First-principles data

With GFN1-xTB (tight binding), we obtain for hcp Ir (P63/mmc) (+3% biaxial strain in the (11-20) plane) (remark: doubtful) an energy relative to the unstrained cell of -6.313 meV/atom and a mean in-plane stress, positive in tension of 3.528 GPa.